We ran PET-MAD-S 1.6 (machine-learned potential) on monoclinic HfMoW2Si5 (#8) (remark: without LO-TO splitting) and found that its highest-frequency Γ mode without LO–TO splitting is 407 cm-1.

When trigonal BiLaS3 (#156) (on the lattice of LaYS3) is calculated with DFT (PBE) (remark: without LO-TO splitting), the highest-frequency Γ mode without LO–TO splitting is 256 cm-1.